formula, symmetry, system, functional, elastic constant C33 [GPa], elastic constant C44 [GPa], Poisson's ratio (Hill average), longitudinal speed of sound in a polycrystal [km/s], transverse speed of sound in a polycrystal [km/s], elastic Debye temperature [K]
Ca2MgAuN, P4/mmm, -, DFT (r2SCAN), 136.6, 31.90, 0.274, 4.660, 2.598, 318.2
Sc4InGaN2, P-6m2, -, DFT (PBEsol), 218.2, 70.13, 0.223, 6.501, 3.884, 507.2
LaAu2Li2, I4/mmm, -, hybrid DFT (HSE06), 71.36, 18.07, 0.334, 2.949, 1.472, 177.0
TiAgGa, P63/mmc, -, DFT (PBEsol), 177.5, 49.20, 0.303, 5.085, 2.702, 357.4
Ti3C2, P-3m1, -, DFT (r2SCAN), 260.4, 27.89, 0.334, 7.294, 3.639, 530.0
Ni2PdCuSn4, P-3m1, -, DFT (PBEsol), 177.4, 74.76, 0.326, 4.507, 2.291, 292.6
Nb2V2Si4As3P, I4mm, -, DFT (r2SCAN), 350.4, 74.77, 0.233, 7.067, 4.170, 557.9
CsK2I3, P-3m1, -, vdW-DF-cx, 15.33, 10.67, 0.296, 2.349, 1.264, 115.8
CsZnP, P-6m2, -, DFT (r2SCAN), 65.50, 15.48, 0.226, 4.016, 2.389, 258.6
NbAg8, I4/mmm, -, DFT (PBEsol), 145.8, 62.68, 0.389, 3.984, 1.699, 223.1
HfTiAsP, P63mc, -, DFT (PBEsol), 248.1, 139.7, 0.239, 5.691, 3.333, 427.8
In2Al4As5P, P3m1, on the lattice of Ga2Al4As5P, DFT (PBEsol), 166.8, 25.47, 0.343, 5.427, 2.651, 314.5